DFT results

Task: estimate the r2SCAN+rVV10 result for the reaction InMe3 → InMe2* + Me* (dissociative adsorption) on bare monoclinic ZrO2(-111) (1.33 nm² cell) (remark: the saddle may be that of another motion; charges from the smooth valence density).
Answer: effective Bader charge at the TS geometry of the Zr atom taking part in the reaction 2.62 e, effective Bader charge at the TS geometry of the O atom taking part in the reaction -1.29 e, effective Bader charge at the TS geometry of the In atom taking part in the reaction 1.38 e and effective Bader charge at the TS geometry of the C atom taking part in the reaction -0.40 e